NaAc2FeO6 in Fm-3m by r2SCAN+rVV10 (remark: not the ground state; doubtful) -> hole effective mass mh* harmonically averaged over directions 2.426 m_e
Ni5Ag3 in Cmmm, constrained to the Ni5Cu3 lattice by PBEsol -> net magnetization 0.20 Bohr magnetons per atom
Fe4NiGa2 in R-3m, under biaxial strain of +0.75% in the (0001) plane by optB88-vdW -> calculated Eg 0.00 eV
Ge5STe4 in C2/m by optPBE-vdW -> calculated Eg 0.33 eV
Ca2OsBiO6 in R-3, under biaxial strain of -3% in the (0001) plane by LMBJ -> calculated Eg 1.73 eV
PtCo3Al4 in P4/mmm by optB88-vdW -> average DOS within approximately ±0.2 eV of the Fermi level 0.375 states/eV per atom
LiBa4Bi3O12 in Im-3m, +1% uniaxial strain parallel to [111] by optB88-vdW -> calculated Eg 0.66 eV
SnGe3 in I-42d by HSE06 (remark: doubtful) -> calculated minimum direct energy gap 0.273 eV
C2H7N3O2 in P-1, at 2 GPa by PBEsol+D3 -> calculated minimum direct energy gap 3.694 eV
MgAl2GeO6 in P-3m1, under biaxial strain of -2.4% in the (0001) plane by r2SCAN+D3(BJ) -> atomic volume 10.0 Å³/atom
C6H8Cl2N2Ni in P2/c by r2SCAN+rVV10 -> atomic volume 10.7 Å³/atom
AgAl4 in R-3m by r2SCAN+SOC -> average DOS within approximately ±0.2 eV of the Fermi level 0.297 states/eV per atom
Cu3IrAl8 in Pm-3m by HSE06 -> formation enthalpy -0.32 eV atom⁻¹
InTi4NiSe8 in F-43m by PBEsol -> average DOS within approximately ±0.4 eV of the Fermi level 0.624 states/eV per atom, degree of spin polarisation around EF 28.37 %, Hill shear modulus 29.14 GPa, Young's modulus E in the Hill approximation 78.61 GPa, second-order elastic constant C11 117.0 GPa, second-order elastic constant C12 71.27 GPa
Co3AlCu3 in Imm2 by PET-OMat-S (machine-learned potential) -> formation enthalpy 0.03 eV atom⁻¹
InLaS2 in R-3m by MACE-MPA-0 (machine-learned potential) -> atomic volume 28.1 Å³/atom